Calculated properties

gas-phase addition of H2O to RuOF4 to form Ru(OH)2F4
functional: PW6B95-D3(BJ)//ωB97X-D3(BJ)
remark: not checked against measurements; spin-contaminated
reaction enthalpy ΔH_r (298 K): 64.7 kJ/mol

the gas-phase reaction CH2NCCH → CHCNCH + H
functional: CCSD(T)//PBE0-D3(BJ)
heat of reaction, ΔH, at 298 K: 417.7 kJ/mol

the gas-phase reaction SbH2(NMe2) → SbH3 + MeN=CH2
functional: r2SCAN-D4//PBE0-D3(BJ)
remark: not checked against measurements
ΔrH(298 K): 73.3 kJ/mol

gas-phase reaction NH3 + SiH(OSiH3)3 → H2 + Si(NH2)(OSiH3)3, second reactant: a molecular model of a hydride; surface modeled: silica
functional: PW6B95-D3(BJ)//ωB97X-D3(BJ)
remark: not checked against measurements
reaction enthalpy ΔH_r (298 K): -60.2 kJ/mol